DFT results

MACE-MPA-0 (machine-learned potential) gives rhombohedral Ni₃Tl₂SeS (R3m, no. 160) (remark: without LO-TO splitting) a highest phonon wavenumber at q = 0 (without LO–TO splitting) of 346 cm⁻¹.

When unstrained SiC (3C, F-43m) is measured, the hole mass is 0.45 m_e. GFN1-xTB (tight binding) predicts that 3C-carborundum (+1% (111) biaxial strain) has a m_h* (harmonic average over directions) of 0.767 m₀, an E_strained − E_unstrained of 3.416 meV per atom and an average of the two in-plane principal stresses (tension taken as positive) of 4.763 GPa.

As measured, Y2C (R-3m) has a band gap of 0 eV (metallic, no gap). revTPSS gives anti-CdCl2-type yttrium hypocarbide a theoretical electronic band gap of 0.00 eV.

PBEsol predicts that MgZn2O3 (I-4m2) has a lowest zone-centre optic mode frequency (negative when imaginary) of 116.4 cm⁻¹, a mean electronic dielectric constant ε_∞ of 4.198 and a directionally averaged long-wavelength refractive index of 2.049.

LDA predicts that AlB2-type niobium diboride (sheared by +4.5% between the [11̄00] and [112̄0] axes) has a density of states N(E) averaged over approximately E_F ± 0.2 eV of 0.346 states/eV per atom and an average v_F of 8.030 10⁵ m/s.

PBEsol predicts that hexagonal NaGaAsH (P6₃mc, no. 186) has a lowest zone-centre optic mode frequency (negative when imaginary) of 47.97 cm⁻¹.

optPBE-vdW predicts that orthorhombic FeCdSn₅ (Ama2, no. 40) has a density of states N(E) averaged over approximately E_F ± 0.4 eV of 0.684 states/eV per atom.

MACE-MPA-0 (machine-learned potential) predicts that tetragonal Mo₄Fe (I4/m, no. 87) has a B_0 of 236 GPa.

HSE06 predicts that Ta2P (I4/mcm) has a B_0 of 242 GPa.

TM predicts that CaMgOS (P63mc) has a cell volume per atom of 18.0 Å^3/atom.

HSE06 predicts that ε-iron monosilicide (P2₁3, no. 198) (-4.5% (110) biaxial strain) has a cell volume per atom of 9.9 Å^3/atom.

HSE06 gives trigonal GaAl₂Sb₃ (P3m1, no. 156) (ordered, space group P3m1, 17% unlike pairs) a heat of formation of -0.26 eV atom⁻¹.

MACE-MPA-0 (machine-learned potential) gives tetragonal MnPt₉Au₂ (P4/mmm, no. 123) (-0.75% (100) biaxial strain) a cell volume per atom of 15.7 Å^3/atom.

PET-OMAD-S (machine-learned potential) predicts that rhombohedral Sr₃Ca₅Ni₂S₁₂ (R32, no. 155) (-2.4% biaxial (112̄0) strain at constant perpendicular cell length) has an E_strained − E_unstrained of 10.29 meV per atom and an average of the two in-plane principal stresses (tension taken as positive) of -3.489 GPa.

PBEsol+DMFT predicts that monoclinic Hf₈Pd₄As₃P (Cm, no. 8) has a maximum long-time d-shell magnetic moment in the paramagnetic phase of 0.020 μ_B, a highest instantaneous on-site magnetic moment of the d electrons of 0.856 μ_B and a quasiparticle mass enhancement 1/Z of 1.005.

MACE-MPA-0 (machine-learned potential) gives Ru3CuCo3 (R3m) a heat of formation of 0.21 eV atom⁻¹.

PBEsol gives rhombohedral YNiAl₄Si₂ (R3̄m, no. 166) a lowest zone-centre optic mode frequency (negative when imaginary) of 98.93 cm⁻¹.

HSE06 predicts that orthorhombic IrCo₅Ag₂ (Amm2, no. 38) (under uniaxial strain of -0.5% in the [001] direction) has a theoretical electronic band gap of 0.00 eV.

When CdAl2O4 (phase not stated) is measured, the formation enthalpy is -2.842 eV/atom (298 K). r2SCAN gives CdAl2O4 (P-42m) a heat of formation of -2.62 eV atom⁻¹.

PBEsol predicts that orthorhombic Sc₃ZnC (Cmcm, no. 63) has a density of states N(E) averaged over approximately E_F ± 0.2 eV of 1.143 states/eV per atom.

r²SCAN+rVV10 predicts that monoclinic C₃H₃BrN₂S₃ (P2₁/m, no. 11) (remark: doubtful) has an effective mass of electrons of 3.41 m₀.

HSE06 predicts that rhombohedral KRhS₂ (R3m, no. 160) has an effective mass of electrons of 0.42 m₀.

r²SCAN+D3(BJ) gives monoclinic C₅H₄N₂O₂ (P2₁/m, no. 11) (under uniaxial strain of -3% in the [010] direction) an E_strained − E_unstrained of 0.717 meV per atom and a tension-positive uniaxial stress of -0.846 GPa.

HSE06 predicts that tetragonal Mg₅RhCu (P4/mmm, no. 123) has a density of states N(E) averaged over approximately E_F ± 0.2 eV of 0.325 states/eV per atom, a Hill shear modulus of 25.48 GPa, a VRH Young's modulus of 66.55 GPa, a C11 of 103.5 GPa, a C12 of 25.43 GPa and a C13 of 44.49 GPa.